At the r2SCAN level, MnRhSb (space group F-43m) shows an elastic constant (C11) of 164 GPa, an elastic constant (C12) of 100 GPa and an elastic constant (C44) of 40.2 GPa.
According to r²SCAN+rVV10, KAgHgBr5 (space group C2/c) has a calculated band gap with spin-orbit coupling of 0.00 eV.
According to r²SCAN+rVV10, In2NCl2 (space group C2/m) has an electrons per atom (filled shells, In 5s) of 1.6, a band centre from the valence band top (filled shells, In 5s) of -3.54 eV, an electrons per atom (filled shells, In 5p) of 0.9, a band centre from the valence band top (filled shells, In 5p) of -3.44 eV, an electrons per atom (filled shells, N 2p) of 3.0 and a band centre from the valence band top (filled shells, N 2p) of -7.03 eV.
At the r2SCAN level, CaPdAlSi2 (space group I-4m2) shows a reflectance (450 nm) of 47 %, a reflectance (550 nm) of 43 %, a reflectance (633 nm) of 45 % and a reflectance (650 nm) of 45 %.
At the r²SCAN+U level, Ba3Ti3O8 (space group P-1) shows an electron density of states mass of 2.2 m_e, an effective density of conduction states at 300 K of 8.2e+19 per cm³, a distance to the next conduction band of its spin of 0.02 eV, a hole mass of 1.9 m_e, a hole density of states mass of 3.2 m_e and an effective density of valence states at 300 K of 1.5e+20 per cm³.
According to r²SCAN+rVV10, Cd(NH3)2I2 (space group C2/m) has a mean Bader basin volume (Cd) of 17.5 Å³, a mean Bader basin volume (N) of 16.5 Å³, a mean Bader basin volume (H) of 4.2 Å³ and a mean Bader basin volume (I) of 48.9 Å³.
According to r2SCAN, HfCrMn (space group Pm) has a formation energy of -0.1 eV/atom.
According to r2SCAN, Ba2PtAu3Ge4 (space group P-4m2) has a calculated band gap with spin-orbit coupling of 0.00 eV.